Computed values

Q: What does DFT (PBEsol) give for Ni1 Pb3 Pt1 (Pnma, #62)?
A: The B_0 is 89 GPa.

Q: What does r2SCAN+rVV10 give for Cd9 Se2 Te7 (Cmc21, #36)?
A: The density is 5.74 g/cc, the formation energy ΔE_cp relative to the most competing phases is 7 meV/atom and the atomisation energy per atom is 2.49 eV per atom.

Task: estimate the DFT (r2SCAN) result for Ca15 Hg1 O16 (Im-3m, #229).
Answer: ΔE_f -3.0 eV per atom

Q: What does DFT (r2SCAN) give for As1 In3 Rh2 (Fmm2, #42)?
A: The atomic volume is 19 A^3/atom.

Task: estimate the DFT (r2SCAN) result for Mg2TeSe (I-42d).
Answer: ΔE_f -1.3 eV per atom

Task: estimate the DFT (r2SCAN) result for the (10-11) surface of V5Mn4Fe2 (R-3m).
Answer: surface energy per unit area 2.4 J m⁻²

Task: estimate the DFT (r2SCAN) result for Hf1 O3 Tl2 (Cmcm, #63).
Answer: atomic volume 19 A^3/atom

Q: What does a search for hops corrected in HSE06 (with a learned potential, which alone relaxed some or all structures) give for Cl6 Mg1 Zn2 (C2/c, #15)?
A: The Mg vacancy migration barrier along the lowest-energy path (HSE06) is 0.96 eV.

Task: estimate the r2SCAN+rVV10 result for ordered BeSe0.25S0.75 (P-43m, #215).
Answer: ΔE_f -1.2 eV per atom

Q: What does HSEsol give for Hf1 O6 Rb4 (P21212, #18)?
A: The computed direct band gap is 4.52 eV, the computed SOC-corrected band gap is 4.50 eV, the density is 4.86 g/cc and the formation energy ΔE_cp relative to the most competing phases is 92 meV/atom.

Q: What does r2SCAN+rVV10 give for the (111) surface of OsGa2 (Fddd)?
A: The work function φ is 4.6 eV.

Q: What does r2SCAN+rVV10 give for N4 Na2 Ta3 (P-3m1, #164)?
A: The ΔE_f is -0.9 eV per atom.